DFT results

| compound | functional | remark | height of the Au atom above the outermost atomic plane (q = +1) [Å] | Q_B(Au) at q = +1 [e] | total magnetic moment (spin only) in charge state 0 [Bohr magnetons] | minimum Au–S distance for defect charge 0 [Å] | height of the Au atom above the outermost atomic plane (q = 0) [Å] | Q_B(Au) at q = 0 [e] |
|---|---|---|---|---|---|---|---|---|
| single Au adatom on a freestanding 1T-SnS2 monolayer | HSE | such sites, shapes and spins missed their lab check | 0.54 | 0.11 | 1 | 2.30 | 0.57 | 0.09 |